DFT results

- orthorhombic Ta₂NbB₄ in Immm, on the lattice of Ta2VB4: PBEsol λe-ph 0.295, electronic mean free path at T = 300 K 15.19 nm